First-principles data

Calculations on the reaction C4H9S* → C4H8 + S* + H* at a full inhibitor layer of butanethiol (bound by BuSH + OH* → C4H9S* + H2O; 3.8 per nm²) on (1̄11) facet of monoclinic HfO₂ bearing 2.3 terminal and 2.3 bridging hydroxyl (OH) groups per square nanometer (1.31 nm² supercell) with transition-state theory on HSE06-D3(BJ)//r2SCAN+rVV10 (remark: r2SCAN+rVV10 missed its lab check on layers' densities and losses; the loss may only thin the layer; with estimated vibrations) yield a base-10 logarithm of the per-site net rate in s⁻¹ at 150 °C, assuming no competing reactions of -20.8, a base-10 logarithm of the per-site net rate in s⁻¹ at 250 °C, assuming no competing reactions of -14.3, a base-10 logarithm of the per-site net rate in s⁻¹ at 350 °C, assuming no competing reactions of -9.9 and a base-10 logarithm of the per-site net rate in s⁻¹ at 450 °C, assuming no competing reactions of -6.7.